Q: What does AM05 give for InAg8Au2 in No. 12 (remark: doubtful: it includes the strain energy of another functional's geometry)?
A: The formation energy from the elements is -0.05 eV per atom.

Task: estimate the r2SCAN meta-GGA result for Y2OS2 in No. 14.
Answer: formation energy from the elements -2.98 eV per atom